| crystal | space group | theory | absorptive part of the interband relative permittivity at 0.5 eV | absorptive part of the interband relative permittivity at 0.75 eV | absorptive part of the interband relative permittivity at 1 eV | absorptive part of the interband relative permittivity at 1.25 eV | absorptive part of the interband relative permittivity at 1.5 eV | absorptive part of the interband relative permittivity at 2 eV |
|---|---|---|---|---|---|---|---|---|
| Ba2MgPd4Ga3 | P-4m2, no. 115 | r²SCAN | 70 | 48 | 31 | 25 | 18 | 11 |